Computed values

the isolated neutral He–Mg diatomic system (lowest state found, E(AB) − E(A) − E(B)) was studied in scalar-relativistic MP2 (remark: not checked against measurements), where its interaction energy (1.2 Å apart) equals 5.048 eV, its interaction energy (1.3 Å apart) equals 3.612 eV, its interaction energy (1.4 Å apart) equals 2.683 eV, its interaction energy (1.5 Å apart) equals 2.064 eV, its interaction energy (1.6 Å apart) equals 1.634 eV and its interaction energy (1.8 Å apart) equals 1.083 eV.

an isolated pair of neutral Be and Rh atoms (lowest electronic state found, relative to the separate atoms) was studied in scalar-relativistic CCSD(T) (remark: not checked against measurements), where its interaction energy (0.125 Å apart) equals 8312.4 eV, its interaction energy (0.15 Å apart) equals 6015.9 eV, its interaction energy (0.2 Å apart) equals 3539.2 eV, its interaction energy (0.25 Å apart) equals 2291.0 eV, its interaction energy (0.3 Å apart) equals 1531.4 eV and its interaction energy (0.35 Å apart) equals 1044.7 eV.

Within scalar-relativistic LDA, an isolated pair of neutral Mo and Hf atoms (lowest electronic state found, relative to the separate atoms) (remark: not checked against measurements) is found to have an interaction energy (0.35 Å apart) of 10109.0 eV, an interaction energy (0.4 Å apart) of 6918.6 eV, an interaction energy (0.45 Å apart) of 4845.5 eV, an interaction energy (0.5 Å apart) of 3405.9 eV, an interaction energy (0.6 Å apart) of 1778.6 eV and an interaction energy (0.7 Å apart) of 1003.6 eV.

the isolated neutral Fe–Ge diatomic system (lowest state found, E(AB) − E(A) − E(B)) was studied in scalar-relativistic LDA (remark: not checked against measurements), where its interaction energy (2 Å apart) equals -3.617 eV.

the isolated neutral Si–Mn diatomic system (lowest state found, E(AB) − E(A) − E(B)) was studied in scalar-relativistic LDA (remark: not checked against measurements), where its interaction energy (1.6 Å apart) equals 0.519 eV, its interaction energy (1.8 Å apart) equals -2.183 eV and its interaction energy (2 Å apart) equals -3.126 eV.

the isolated neutral B–Ne diatomic system (lowest state found, E(AB) − E(A) − E(B)) was studied in scalar-relativistic Hartree-Fock (remark: not checked against measurements), where its interaction energy (0.25 Å apart) equals 793.2 eV, its interaction energy (0.3 Å apart) equals 555.9 eV, its interaction energy (0.35 Å apart) equals 410.5 eV, its interaction energy (0.4 Å apart) equals 303.2 eV, its interaction energy (0.45 Å apart) equals 222.0 eV and its interaction energy (0.5 Å apart) equals 162.4 eV.

Within scalar-relativistic CCSD(T), the isolated neutral Be–Cd diatomic system (lowest state found, E(AB) − E(A) − E(B)) (remark: not checked against measurements) is found to have an interaction energy (0.4 Å apart) of 775.9 eV, an interaction energy (0.45 Å apart) of 566.5 eV, an interaction energy (0.5 Å apart) of 426.1 eV, an interaction energy (0.6 Å apart) of 256.0 eV, an interaction energy (0.8 Å apart) of 96.47 eV and an interaction energy (0.9 Å apart) of 60.52 eV.

an isolated pair of neutral Ti and La atoms (lowest electronic state found, relative to the separate atoms) was studied in scalar-relativistic ωB97M-V (remark: not checked against measurements), where its interaction energy (2.2 Å apart) equals -1.051 eV.